{"formula": "monoclinic hafnium oxide", "case": "Ba–W complex (Ba_Hf–W_Hf), charge +1, spin 1/2, about C1 symmetry, nucleus: O with 1 O at 2.03 Å and 4 Hf at 2.15 to 2.79 Å, with the most spin", "xc": "r2SCAN on HSE06 geometries", "remark": "a lower, rearranged state exists", "C_Q(¹⁷O) [MHz]": -7.01, "local spin population from Voronoi analysis [electrons]": 0.523}
{"formula": "monoclinic zirconia", "sg": "P2_1/c", "case": "Hf–O complex (Hf_Zr–O_i), charge -1, spin 1/2, about C1 symmetry, nucleus: O with 1 Hf at 2.05 Å and 2 Zr at 2.07 to 2.12 Å, 4.48 Å from the atom with the most spin", "xc": "r2SCAN on HSE06 geometries", "remark": "this charge is never the stable one", "C_Q(¹⁷O) [MHz]": -0.71, "local spin population from Voronoi analysis [electrons]": 0.022}
{"formula": "sapphire (alumina)", "case": "Ca–F complex (Ca_Al–F_O), charge -1, spin 1/2, about C1 symmetry, nucleus: O with 4 Al at 1.86 to 2.02 Å, 2.02 Å from the atom with the most spin", "xc": "r2SCAN on HSE06 geometries", "remark": "this charge is never the stable one", "C_Q(¹⁷O) [MHz]": 2.27, "local spin population from Voronoi analysis [electrons]": 0.036}